Q: What does optB88-vdW//rev-vdW-DF2 give for Ir(EtCp)(cod) adsorbed on Ir(111) precovered with 5.0 O per nm² (1.61 nm² cell, cod: 1,5-cyclooctadiene) (remark: the same calculation in rev-vdW-DF2 missed its lab check on clean surfaces)?
A: The surface binding energy of the adsorbate, Eb (negative if bound) is -1.68 eV and the coverage-induced change in adsorption energy from the clean surface (positive if weaker) is -0.22 eV.

Q: What does RPBE-D3//r2SCAN+rVV10 give for B2H6 at the H-terminated 4H-SiC(0001) surface, one H atom per topmost Si (molecular adsorbate, areal density 1.02 nm⁻²) (remark: not checked against measurements)?
A: The adsorption energy, negative when adsorption is favourable is -0.19 eV.

Q: What does optB88-vdW//rev-vdW-DF2 give for RuOF adsorbed on Ru(0001) precovered with 13.8 Zn per nm² (1.02 nm² cell) (remark: the same calculation in rev-vdW-DF2 missed its lab check on clean surfaces)?
A: The surface binding energy of the adsorbate, Eb (negative if bound) is -5.60 eV and the coverage-induced change in adsorption energy from the clean surface (positive if weaker) is -0.70 eV.

Task: estimate the r2SCAN+rVV10 result for N2 adsorbed on bare GaN(10-10) (coverage 1.01 per nm², intact) (remark: not checked against measurements).
Answer: adsorption energy, negative when adsorption is favourable -0.28 eV

Task: estimate the rev-vdW-DF2//r2SCAN+rVV10 result for butanal adsorbed on bare monoclinic WO3(001) (molecular adsorbate, areal density 0.92 nm⁻²).
Answer: adsorption energy, negative when adsorption is favourable -1.20 eV

Q: What does ωB97M-V//r2SCAN+rVV10 give for Ti(OiPr)4 adsorbed on amorphous Al2O3 with 7.2 OH per nm² (molecular adsorbate, areal density 0.45 nm⁻²) (remark: not checked against measurements; one small patch, and a learned potential made the glass; the surface is metastable, as it has a lower form; a bond of the surface opens)?
A: The adsorption energy, negative when adsorption is favourable is -2.27 eV.

Task: estimate the HSE06-D3//r2SCAN+rVV10 result for EtSH adsorbed on bare Cu2O(111) (coverage 0.81 per nm², intact) (remark: not checked against measurements; distant slab atoms move, so it may depend on the cell's size; the surface is metastable, as it has a lower form).
Answer: adsorption energy, negative when adsorption is favourable -1.78 eV

Q: What does r2SCAN+rVV10 give for AlHMe2 adsorbed on hydroxylated monoclinic ZrO2(-111), with 4.5 bridging OH per nm² (coverage 0.75 per nm², intact) (remark: not checked against measurements; counts from the monomer, though the vapour can be largely dimers; a bond of the surface opens)?
A: The adsorption energy, negative when adsorption is favourable is -2.69 eV.

Q: What does rev-vdW-DF2//r2SCAN+rVV10 give for SiHMe3 adsorbed on bare Si(100), with buckled dimers (p(2×2)) (molecular adsorbate, areal density 0.85 nm⁻²) (remark: the same calculation in r2SCAN+rVV10 missed its lab check)?
A: The adsorption energy, negative when adsorption is favourable is -0.84 eV.

Task: estimate the HSE06-D3//r2SCAN+rVV10 result for Ta(NMe2)5 adsorbed on amorphous HfO2 with 6.7 OH per nm² (molecular adsorbate, areal density 0.84 nm⁻²) (remark: not checked against measurements; one small patch, and a learned potential made the glass; a bond of the surface opens).
Answer: adsorption energy, negative when adsorption is favourable -1.76 eV

Q: What does rev-vdW-DF2//r2SCAN+rVV10 give for GaMe3 adsorbed on bare wurtzite ZnO(10-10) (molecular adsorbate, areal density 0.75 nm⁻²) (remark: not checked against measurements; partly dissociated, with a bond stretched by over 18%)?
A: The adsorption energy, negative when adsorption is favourable is -1.48 eV.

Task: estimate the rev-vdW-DF2 result for AlCl on the mixed aluminum/iridium-terminated IrAl (110) surface (remark: this method missed its lab check).
Answer: surface binding energy of the adsorbate, Eb (negative if bound) -3.32 eV and energy of formation from Al(s), HCl(g) and H2(g) -2.94 eV

Task: estimate the r2SCAN+rVV10 result for EtSH adsorbed on bare RuO2(110) (coverage 0.85 per nm², intact) (remark: this method missed its lab check; the slab's magnetism is unchecked; the slab's magnetism is probably much exaggerated; at best metastable, as a reacted form is lower in r2SCAN+rVV10).
Answer: adsorption energy, negative when adsorption is favourable -1.95 eV

Q: What does ωB97M-V//r2SCAN+rVV10 give for SiH2(NMe2)2 adsorbed on β-Si3N4(0001) with 6.0 NH2 and 6.0 NH per nm² (coverage 0.67 per nm², intact) (remark: not checked against measurements)?
A: The adsorption energy, negative when adsorption is favourable is -0.60 eV.

Q: What does rev-vdW-DF2//r2SCAN+rVV10 give for trimethyl(pyrrolidino)silane adsorbed on amorphous SiO2 with 2.1 OSiMe3 and 2.1 OH per nm² (coverage 0.69 per nm², intact) (remark: not checked against measurements; one small patch, and a learned potential made the glass; the surface is metastable, as it has a lower form)?
A: The adsorption energy, negative when adsorption is favourable is -0.61 eV.

Q: What does rev-vdW-DF2//r2SCAN+rVV10 give for Ga(NMe2)3 adsorbed on fluorinated bixbyite In2O3(111), with 10.1 F per nm² (molecular adsorbate, areal density 0.56 nm⁻²) (remark: not checked against measurements; the gap nearly closes, so it's sensitive to the cell and method; one of several forms of this termination; counts from the monomer, though the vapour can be largely dimers; a bond of the surface opens)?
A: The adsorption energy, negative when adsorption is favourable is -2.98 eV.

Q: What does rev-vdW-DF2 give for adsorbed MoOF on Mo(321) (remark: this method missed its lab check)?
A: The surface binding energy of the adsorbate, Eb (negative if bound) is -6.45 eV and the ΔEf [Mo(s), HF(g), H2O(g), H2(g) reference] is -2.91 eV.

Task: estimate the vdW-DF2 result for SiH2Cl2 on NH-terminated TiN(111), with 1 ML NH in the next-layer N sites (molecular adsorbate, areal density 1.08 nm⁻²) (remark: not checked against measurements; an idealized termination).
Answer: adsorption energy, negative when adsorption is favourable -0.34 eV

Task: estimate the vdW-DF2 result for MoF6 on 1 ML fcc-site H preadsorbed on Co(0001) (molecular adsorbate, areal density 1.19 nm⁻²) (remark: not checked against measurements).
Answer: adsorption energy, negative when adsorption is favourable -0.66 eV

Q: What does rev-vdW-DF2 give for SiH2I2* on Si-terminated TiSi2(021) (C49 phase, cell with a < c < b) (remark: this method missed its lab check)?
A: The surface binding energy of the adsorbate, Eb (negative if bound) is -0.49 eV and the energy of formation from HI(g), SiH4(g) and H2(g) is -1.83 eV.

Task: estimate the HSE06-D3//r2SCAN+rVV10 result for Hf(NMe2)4 adsorbed on Si0.5Ge0.5(100)-(2×1), with one Cl on each dimer atom (molecular adsorbate, areal density 0.82 nm⁻²) (remark: not checked against measurements; one random arrangement of the alloy; at best metastable, as a reacted form is lower in r2SCAN+rVV10).
Answer: adsorption energy, negative when adsorption is favourable -0.71 eV

Q: What does r2SCAN+rVV10//rev-vdW-DF2 give for O2 on the Mo/Si-terminated (110) surface of tetragonal MoSi2 (remark: the same calculation in rev-vdW-DF2 missed its lab check; some starts fell apart, so it may be short-lived)?
A: The surface binding energy of the adsorbate, Eb (negative if bound) is -2.70 eV and the formation energy relative to H2O(g) and H2(g) is 2.27 eV.

Q: What does r2SCAN+rVV10 give for ZnEt2 adsorbed on diamond(100)-(2×1), with one H on each dimer atom (molecular adsorbate, areal density 0.99 nm⁻²) (remark: not checked against measurements)?
A: The adsorption energy, negative when adsorption is favourable is -0.51 eV.

Q: What does r2SCAN+rVV10 give for SF6 on unpassivated, bare Ta(110) (molecular adsorbate, areal density 0.81 nm⁻²) (remark: this method missed its lab check; at best metastable, as a reacted form is lower in r2SCAN+rVV10)?
A: The adsorption energy, negative when adsorption is favourable is -0.23 eV.